First-principles data

Task: estimate the r²SCAN+rVV10 result for hexagonal Ge2Sb2Te5 [P-3m1, #164].
Answer: elastic shear modulus 21 GPa and Young's modulus E 52 GPa

Q: What does r2SCAN give for SnAu2F8 [P-1, #2]?
A: The elastic shear modulus is 11 GPa and the Young's modulus E is 29 GPa.

Task: estimate the r2SCAN result for IrIn3 [Pnma].
Answer: elastic shear modulus 41 GPa and Young's modulus E 109 GPa

Task: estimate the r2SCAN result for MnPt2Si [Pnma, #62].
Answer: elastic shear modulus 43 GPa and Young's modulus E 118 GPa

Task: estimate the r2SCAN result for Co3Pb5Ge [C2/m].
Answer: elastic shear modulus 36 GPa and Young's modulus E 92 GPa

Q: What does r2SCAN give for MgZn2As2O8 [P21/c, #14]?
A: The elastic shear modulus is 33 GPa and the Young's modulus E is 86 GPa.

Q: What does r2SCAN give for B2 PdAl [Pm-3m]?
A: The elastic shear modulus is 60 GPa and the Young's modulus E is 161 GPa.

Q: What does PBEsol give for YMoC2 [Pnma]?
A: The elastic shear modulus is 114 GPa and the Young's modulus E is 290 GPa.

Q: What does r2SCAN give for NaCaLuF6 [Imm2]?
A: The elastic shear modulus is 39 GPa and the Young's modulus E is 101 GPa.

Task: estimate the r2SCAN result for Hf2TiN3 [P63mc].
Answer: elastic shear modulus 172 GPa and Young's modulus E 428 GPa

In experiments on ZrSi2 (Cmcm), the Young's modulus is 234.8 GPa (ceramic, 293 K, hot pressed, grain size 20-30 um).
Q: What does PBEsol give for ZrSi2 [Cmcm, #63]?
A: The elastic shear modulus is 103 GPa and the Young's modulus E is 246 GPa.

Task: estimate the r²SCAN+rVV10 result for AgZn3GaSe5 [P1].
Answer: elastic shear modulus 24 GPa and Young's modulus E 65 GPa

Q: What does r2SCAN give for sphene (TiCaSiO5) [C2/c, #15]?
A: The elastic shear modulus is 75 GPa and the Young's modulus E is 191 GPa.

Q: What does r2SCAN give for Sc5SbSe4 [R-3m]?
A: The elastic shear modulus is 46 GPa and the Young's modulus E is 117 GPa.

Q: What does r2SCAN give for In2Au4Na [I4/mmm, #139]?
A: The elastic shear modulus is 17 GPa and the Young's modulus E is 49 GPa.

Q: What does r2SCAN give for Ga4NbO8 [C2/m]?
A: The elastic shear modulus is 74 GPa and the Young's modulus E is 192 GPa.